[PBEsol] NTi2Zr in Cmmm, No. 65: volume = 15 Å³/atom
[r2SCAN+rVV10] InTi3 in Pm-3m, No. 221 (remark: doubtful: it includes the strain energy of another functional's geometry): energy of formation = -0.2 eV/atom
[PET-OMat-S+D3(BJ) (machine-learned potential)] Hg3Se4Te2Zn3 in Cm, No. 8, 1 GPa (remark: without LO-TO splitting): top optical phonon = 215 cm-1
[PBEsol] HgTi8 in I4/mmm, No. 139: energy of formation = 0.0 eV/atom
[r2SCAN] orthorhombic nickel germanide in Pnma, No. 62, (010) in-plane biaxial strain of +1.6%, no out-of-plane cell relaxation: density of states within about 0.2 eV of the Fermi level = 0.324 states/eV per atom, energy relative to the unstrained cell = 6.396 meV/atom, mean in-plane stress, positive in tension = 4.615 GPa
[r2SCAN] monoclinic HfO2 in P21/c, +3% shear strain between [100] and [010]: energy relative to the unstrained cell = 4.593 meV/atom, shear stress = 4.244 GPa
[SevenNet-0+D3(BJ) (machine-learned potential)] ordered GaP0.25As0.25Sb0.5 in Pmm2, No. 25, [010] axis strained uniaxially by -1.5%: lowest optical phonon at the zone centre (negative if imaginary) = 49.99 cm⁻¹
[PBEsol] B3 magnesium telluride, +2% axial strain along [110] at fixed cross-section: energy relative to the unstrained cell = 2.210 meV/atom, uniaxial stress, positive in tension = 1.072 GPa
[PBEsol] AuClRb2 in R-3m, No. 166: volume = 38 Å³/atom
[r2SCAN] Pb2Sn2Te3Se in Cm: mean electron mass = 0.14 m_e
[TM] Ru3W in Pmmn, No. 59 (remark: doubtful: it includes the strain energy of another functional's geometry): energy relative to the P63/mmc structure = 15.70 meV/atom
[r2SCAN] PdHgF6 in R-3, on the lattice of NiHgF6: lowest optical phonon at the zone centre (negative if imaginary) = 98.40 cm⁻¹, mean electronic relative permittivity = 3.813, long-wavelength refractive index (mean over directions) = 1.953, birefringence (extraordinary less ordinary index) = 0.037
[r2SCAN] ordered Rb0.5K1.5ZnAsH in Pm, No. 6: lattice constant a = 6.983 Å, lattice constant b = 4.174 Å, lattice constant c = 9.627 Å, density = 3.052 g/cm³, mean distance to the nearest neighbour = 2.341 Å, β of the conventional cell = 109.8 °
[r2SCAN] MgNaAgSnS4 in I-4: volume = 25 Å³/atom
[HSE06] CrSb4W in I422, No. 97: density of states within about 0.4 eV of the Fermi level = 0.454 states/eV per atom, spin polarisation near the Fermi level = 7.33 %, largest spin moment on one atom = 3.684 μB, energy of mixing from CrSb2 and WSb2 in the I4/mcm structure = -9.707 meV/atom
[TM] Ba2O9Sc4Sr in R-3m, No. 166 (remark: doubtful): mean electron mass = 1.79 m_e